Ru [P6_3/mmc], tensile axis ∥ [2-1-10], all other σij = 0 | r²SCAN | shortest interatomic distance d(Ru–Ru) at the highest stress for pairs that were neighbours before straining 2.6 angstrom | d_max(Ru–Ru) at peak stress over the neighbour pairs of the undeformed lattice 3.04 angstrom
Σ7 (321) symmetric tilt boundary about [-111] in CsCl-type RuAl with ruthenium in place of aluminum, solute concentration per unit boundary area: 3.0 nm⁻² | r²SCAN | shortest Ru-Ru contact 2.36 angstrom | d_min(Ru-Al) 2.76 angstrom | Bader charge of the Ru solute -0.21 e | expansion normal to the boundary relative to the clean boundary 0.09 angstrom